Calculated properties

formula & symmetry & case & theory & remark & result \\
\hline
Cu substitution for Mo at the (103)[010] symmetric tilt GB in C11b-type MoSi$_{2}$ & - & solute at the Mo site with the most free volume, 1 atom per 0.99 nm² & r²SCAN & not checked against measurements & segregation energy relative to a substitutional site in bulk MoSi$_{2}$ (negative = favorable segregation) -0.67 eV \\
SnS$_{2}$ & P$\bar{3}$m1 & 1T, shear along [2$\bar{1}$$\bar{1}$0] on (0001), with the other stress components fully relaxed & r2SCAN+rVV10 & the indices depend on the axes' setting, which may be turned 180° about c from the usual one & length of the most stretched Sn–S bond at 0% shear strain 2.572 Å; length of the most stretched Sn–S bond at 1.4% shear strain 2.574 Å; length of the most stretched Sn–S bond at 3.5% shear strain 2.577 Å; length of the most stretched Sn–S bond at 5.2% shear strain 2.578 Å; length of the most stretched Sn–S bond at 6.1% shear strain 2.579 Å; length of the most stretched Sn–S bond at 7% shear strain 2.579 Å \\
yttrium and molybdenum co-doped tetragonal-phase HfO$_{2}$ (P42/nmc), at 6.25% and 3.12% of cation sites, respectively & - & relaxed lattice parameters and positions (zero stress), one Hf$_{29}$Y$_{2}$MoO$_{64}$ SQS, no configurational averaging & DFT-LDA & the same calculation in r2SCAN+rVV10 missed its lab check; the tetragonal cell has distorted in this method & ΔE relative to the polar Pca2_1 phase 29.4 meV per formula unit \\
gaseous SeMe(NiPr2) & - & name: (diisopropylamido)(methyl)selenium & ωB97M-V//ωB97X-D3(BJ) & - & Se 4p contribution to the orbital occupied by the extra electron in the fragmented anion 93 %; r.m.s. radius of the captured electron's orbital in the anion after dissociation 1.7 Å \\
gaseous P(SiMe3)Cl2 & - & name: dichloro(trimethylsilyl)phosphine & G0W0@ωB97X-D3(BJ)//ωB97X-D3(BJ) & - & binding energy of the occupied level numbered 13 from the HOMO, degenerate sets counted once 19.1 eV \\
diamond (C) & - & S$_\text{C}$–C$_\text{i}$ pair, charge +2, C1 symmetry, local vibrational mode: the 2nd highest of 3 found about its light atoms, mostly of atoms other than the defect's C & r²SCAN & - & ν$_{harm}$ 1546 1/cm \\
Ir & Fm-3m & Sn on Ir's site at the 1/2⟨110⟩ 60° dislocation, Burgers vector 1/2⟨110⟩, line along ⟨110⟩, glide plane (111), one defect per 8.1 Å of line & GGA-PBEsol & - & distance of the lowest-energy site from the dislocation core centre 3.6 Å \\
amorphous oxide with a metal composition of In:Ga:Zn = 3:1:2 & - & Zn atom (neighbours O at 1.88, 1.93, 1.99 and 2.11 Å; nearest metal Ga at 3.14 Å; 2.43 Å from the defect) at interstitial H (charge +1; as a hydroxyl; nearest metals Zn at 2.4 Å, In at 2.5 Å, Zn at 2.7 Å, In at 2.8 Å and Ga at 2.8 Å) & LAK ΔSCF on r2SCAN geometries & not checked against measurements; a learned potential made the glass; without the cell's charged background, about 0.2 eV higher per unit of positive charge & zinc 2p core-level binding energy minus its mean value in the film without defects 0.45 eV \\